LuScTiCo$_3$ (C2/m, #12) by r²SCAN (remark: doubtful) → calculated band gap 0.00 eV
Mn$_2$FeSn (P4/mmm, #123) by vdW-DF-cx → DOS near E$_F$ (about ±0.2 eV) 0.836 states/eV per atom, mean carrier speed at the Fermi energy 2.230 10⁵ m/s, spin polarization ratio near the Fermi energy 1.72 %, largest local spin magnetic moment μ$_{spin}$ 2.166 μB
MoGaO$_4$ (I4$_1$md, #109) by HSE12 → calculated band gap 2.51 eV
Zr2BS (P63/mmc) by rSCAN (remark: doubtful: it includes the strain energy of another functional's geometry) → formation energy from the elements -1.40 eV/atom
ordered Sn$_{0.75}$Si$_{0.25}$S$_2$ (P$\bar{4}$, #81) by GGA-PBEsol → Voigt–Reuss–Hill shear modulus 9.95 GPa, polycrystalline Young's modulus (Hill) 24.81 GPa, highest Γ-point phonon frequency of the simulation cell 528.9 cm^-1, enthalpy of mixing ΔH$_{mix}$ from the I$\bar{4}$2d end members SiS$_2$ and SnS$_2$ -6.517 meV atom⁻¹, polycrystalline Poisson's ratio ν (Hill average) 0.246, longitudinal acoustic velocity (polycrystalline average) 2.945 km/s
Ba$_3$BN$_3$ (P4/mmm, #123) by GGA-PBEsol → volume per atom 20.4 Å³/atom
InSb$_2$O$_4$Br (P4/mmm, #123) by LDA → θ$_D$^el 350.5 K
PbSe$_2$ (Pa$\bar{3}$, #205), +2.4% biaxial strain in (111), no Poisson relaxation by r²SCAN → lowest ω$_{opt}$(Γ) (< 0 if imaginary) 13.40 cm^-1
1T-PtS$_2$ (P$\bar{3}$m1, #164), 1.5 GPa by M06-SX → calculated band gap 0.99 eV [measured: PtS2 (P-3m1) at ambient pressure: band gap = 0.95 eV]
SrMgZn2 (R-3m), on the lattice of SrMgCu2 by GGA-PBEsol → electron-phonon resistivity at 300 K 18.1 μΩ·cm
chalcopyrite ZnGeSb$_2$, -3% (001) biaxial strain by r²SCAN → unit cell dimension a 5.935 Å, lattice parameter c 12.50 Å, calculated density 5.757 g/cc, average distance from each atom to its closest neighbor 2.606 Å, shortest Ge–neighbor distance in the first coordination shell 2.637 Å, largest Ge–ligand distance in the first coordination shell 2.637 Å
Sc2In2AlN5 (R3m) by r²SCAN → lowest ω$_{opt}$(Γ) (< 0 if imaginary) 85.96 cm^-1, lattice thermal conductivity κ$_⊥$ (normal to c) at room temperature 7.203 W/mK
ScAlRh$_2$ (Immm, #71) by HSE → DOS near E$_F$ (about ±0.4 eV) 0.126 states/eV per atom
V$_3$Mo$_3$Al$_2$C$_4$ (P$\bar{3}$m1, #164) by r2SCAN+SOC → volume per atom 11.7 Å³/atom
GaAlAsSb (P3m1, #156), -1.2% (0001) biaxial strain by PET-OMat-S (machine-learned potential) → total energy per atom referenced to zero strain 3.157 meV atom⁻¹, mean biaxial stress (tension positive) -1.601 GPa
Ga$_2$AlBAs$_4$ (R3m, #160) by HSE → calculated minimum direct band gap 0.816 eV, directionally averaged hole effective mass (harmonic mean) 0.173 mₑ
Sb$_3$AlN$_3$As (Pm, #6) by GGA-PBEsol → calculated density 5.816 g/cc, average distance from each atom to its closest neighbor 2.075 Å, unit cell dimension a 5.483 Å, lattice parameter b 3.171 Å, lattice parameter c 8.596 Å, β angle of the conventional unit cell 103.5 degrees
MgInAlSe$_4$ (I$\bar{4}$, #82) by r²SCAN → lowest ω$_{opt}$(Γ) (< 0 if imaginary) 71.29 cm^-1, isotropic average of the lattice thermal conductivity tensor at room temperature 6.142 W/mK, lattice thermal conductivity κ$_⊥$ (normal to c) at room temperature 5.295 W/mK, c-axis lattice thermal conductivity at room temperature 7.836 W/mK, Tr(κ$_L$)/3 at room temperature with zero isotopic mass variance 6.269 W/mK
Be$_2$PbS$_3$ (P$\bar{3}$m1, #164) by GGA-PBEsol → bulk modulus K 90 GPa
TaVWSi$_6$ (Fmm2, #42) by HSE → DOS near E$_F$ (about ±0.2 eV) 0.242 states/eV per atom
NaRbTe (F$\bar{4}$3m, #216) by PET-OMAD-S (machine-learned potential) → formation energy from the elements -0.87 eV/atom
V$_4$NiPd (Cmmm, #65), +3% biaxial strain in (001), no Poisson relaxation by SevenNet-l3i5 (machine-learned potential) → total energy per atom referenced to zero strain 27.27 meV atom⁻¹, mean biaxial stress (tension positive) 10.47 GPa
MoPd6Al (P4/mmm) by EAM (force field) → Voigt–Reuss–Hill shear modulus 36.40 GPa, polycrystalline Young's modulus (Hill) 101.1 GPa, stiffness matrix element C11 175.8 GPa, stiffness matrix element C12 131.4 GPa, stiffness matrix element C13 142.2 GPa, stiffness matrix element C33 180.1 GPa
Cs$_2$AuI (Fm$\bar{3}$m, #225) by GGA-PBEsol → electron band mass 0.35 mₑ